Calculated properties

PtAu₂Al (I4/mcm) by rVV10+SOC -> density of states within about 0.4 eV of the Fermi level 0.392 states/eV per atom
Ca2VO4 (Fd-3m) by r2SCAN+D3(BJ)-ATM (remark: doubtful: the run may have ended in a false, metastable or unconverged electronic or spin state) -> density of states within about 0.4 eV of the Fermi level 0.391 states/eV per atom, spin polarisation near the Fermi level 100 %
LaTi₂PdRh (Fmm2) by mBEEF -> density of states within about 0.4 eV of the Fermi level 0.856 states/eV per atom, energy of mixing from LaTi2Rh2 and LaTi2Pd2 in the I4/mmm structure -15.22 meV/atom
TaSn (Cmmm) by DFT-r2SCAN -> density of states within about 0.4 eV of the Fermi level 0.489 states/eV per atom, highest zone-centre vibration of the computed cell 209.5 cm⁻¹
BaTiP2 (C2/m) by DFT (LDA) -> density of states within about 0.4 eV of the Fermi level 0.371 states/eV per atom
Zr₅NbN₆ (P-6m2) by DFT-r2SCAN -> density of states within about 0.4 eV of the Fermi level 0.288 states/eV per atom
SiGe₅P₆ (Cm) by rVV10 -> density of states within about 0.4 eV of the Fermi level 0.079 states/eV per atom
Fe₂Zn₂OSe₃ (C222) by optB86b-vdW -> density of states within about 0.4 eV of the Fermi level 0.712 states/eV per atom, largest spin moment on one atom 2.645 μB